Computed values

With r²SCAN, we obtain for IrNiTi (P6_3/mmc, No. 194) a resistivity at 300 K (a) of 28 μΩ cm and a resistivity at 300 K (c) of 20 μΩ cm. With HSE06 with spin–orbit coupling, we obtain for conduction electrons in ordered Ga0.125Al0.875N (Cm, No. 8) a Seebeck coefficient at 600 K (doping 1e+18 per cm³) of -428 μV/K, a Seebeck coefficient at 600 K (doping 1e+19 per cm³) of -236 μV/K and a Seebeck coefficient at 600 K (doping 1e+20 per cm³) of -83 μV/K.